Calculated properties

Compound  Symmetry  Method  Result
triclinic Li6TaSb17O48  P1  HSE06 hybrid DFT  calculated band gap with SOC 3.29 eV; density 6.24 g/cc; decomposition energy ΔEd (compound minus competing phases) -1 meV/atom
orthorhombic Bi24V2O41  P222  HSE06 hybrid DFT  calculated band gap with SOC 2.48 eV